Simulation summary

According to MEAM (force field), fcc iridium (+1.5% biaxial strain in the (001) plane) has a ΔE vs. the undeformed cell of 12.01 meV atom⁻¹ and a mean biaxial stress (tension positive) of 8.810 GPa.
According to PBEsol, delafossite copper gallium oxide [R-3m] (+1.2% uniaxial strain along [0001]) has a ΔE vs. the undeformed cell of 2.016 meV atom⁻¹ and an axial stress under uniaxial loading (tensile positive) of 5.066 GPa.
At the PBE+D3 level, ordered Ga0.5Al0.5Sb [P-4m2] (+2.4% biaxial strain in the (001) plane, other dimensions held) shows a ΔE vs. the undeformed cell of 11.87 meV atom⁻¹ and a mean biaxial stress (tension positive) of 2.495 GPa.
At the PBEsol level, InAl2P2As [I-4m2] (+3% biaxial strain in the (001) plane, other dimensions held) shows a ΔE vs. the undeformed cell of 20.05 meV atom⁻¹ and a mean biaxial stress (tension positive) of 4.434 GPa.
At the PBEsol+D3(BJ) level, Al3NP2 [P3m1] (+1.6% biaxial strain in the (11-20) plane, other dimensions held) shows a ΔE vs. the undeformed cell of 6.679 meV atom⁻¹ and a mean biaxial stress (tension positive) of 3.897 GPa.
At the GFN1-xTB (tight binding) level, wurtzite indium nitride (+3% biaxial strain in the (0001) plane, other dimensions held) shows a ΔE vs. the undeformed cell of 15.93 meV atom⁻¹ and a mean biaxial stress (tension positive) of 4.566 GPa.
At the vdW-DF-cx level, wurtzite ZnO [P63mc] (+2.25% uniaxial strain along [0001], other dimensions held) shows a ΔE vs. the undeformed cell of 3.517 meV atom⁻¹ and an axial stress under uniaxial loading (tensile positive) of 4.758 GPa.
According to PET-OMat-S (machine-learned potential), AlB2N3 [I-4m2] (+1% biaxial strain in the (100) plane) has a ΔE vs. the undeformed cell of 3.283 meV atom⁻¹ and a mean biaxial stress (tension positive) of 7.121 GPa.